We ran harmonic transition-state theory on optB88-vdW//rev-vdW-DF2 on RuCl4* + B* -> RuCl3* + BCl* on Ru (0001) (remark: the same calculation in rev-vdW-DF2 missed its lab check on barriers; the saddle is only one stage's, and another may be higher; DFT didn't follow the whole path) and found that its log10(kf/s⁻¹) at 200 °C, per site at unit coverages is 6.0, its log10(kf/s⁻¹) at 300 °C, per site at unit coverages is 7.2, its log10(kf/s⁻¹) at 400 °C, per site at unit coverages is 8.0 and its lg(k_rev/s⁻¹) at 300 °C, site-normalised, unit coverages is 7.3.
We ran harmonic transition-state theory on RPBE//rev-vdW-DF2 on MoO(OH)Cl2* + H* -> MoOCl2* + H2O* on Mo (111) (remark: the saddle is only one stage's, and another may be higher; DFT didn't follow the whole path) and found that its log10(kf/s⁻¹) at 200 °C, per site at unit coverages is -4.0, its log10(kf/s⁻¹) at 300 °C, per site at unit coverages is -0.9, its log10(kf/s⁻¹) at 400 °C, per site at unit coverages is 1.2 and its lg(k_rev/s⁻¹) at 300 °C, site-normalised, unit coverages is 3.6.